When C24H34O2S2 (No. 2) is calculated with r²SCAN+rVV10, the average partial charge on carbon by Bader partitioning is 0.05 e, the average partial charge on hydrogen by Bader partitioning is 0.02 e, the average partial charge on oxygen by Bader partitioning is -1.20 e and the average partial charge on sulfur by Bader partitioning is 0.25 e.